[HSE12s] W₂Mo₃S₂Se₈ (No. 8), two-dimensional structure, layer count 2: electron effective mass m* = 0.42 mₑ
[GGA-PBEsol] Sr₂BiSbO₆ (No. 146): electron effective mass m* = 0.97 mₑ
[MS2] AcHO₂ (No. 4): electron effective mass m* = 0.39 mₑ
[LDA+U] NiV2F12 (P-1), sheet, 1 layer (remark: doubtful): electron effective mass m* = 7.78 mₑ
[HSE06+D3(BJ)] AuN₂Te (No. 2) (remark: doubtful): electron effective mass m* = 0.70 mₑ
[r²SCAN] Rb₂TeCl₂Br₄ (No. 87): electron effective mass m* = 0.48 mₑ
[PBEsol+D3(BJ)] In₂Al₂SSe₃ (No. 6): electron effective mass m* = 0.31 mₑ
[SCAN] Au₄SiGeO₆ (No. 1): electron effective mass m* = 0.72 mₑ
[r2SCAN+rVV10] K₂AgCoH₆ (potassium silver cobalt hydride) (No. 164): electron effective mass m* = 0.78 mₑ
[r²SCAN] KCdBiCl₆ (potassium cadmium bismuth chloride) (No. 149): electron effective mass m* = 1.16 mₑ
[TASK] Li₄IrO₄ (lithium iridium oxide) (No. 87) (remark: not the ground state; doubtful): electron effective mass m* = 6.59 mₑ
[r2SCAN+D3(BJ)] Bi₂Sb₂S₃Se₃ (No. 26), two-dimensional structure, 1 layer thick: electron effective mass m* = 0.17 mₑ
[r2SCAN+rVV10] Sn2ZrF8 (C2/m) (remark: doubtful): electron effective mass m* = 1.47 mₑ
[r²SCAN] Rb₂In₂Se₃S (No. 6): electron effective mass m* = 0.18 mₑ
[r²SCAN] Zn12Sb5As3O24 (P1): electron effective mass m* = 2.53 mₑ
[rVV10] MgBi₂Te₄ (magnesium bismuth telluride) (No. 166), two-dimensional structure, layer count 2: electron effective mass m* = 0.09 mₑ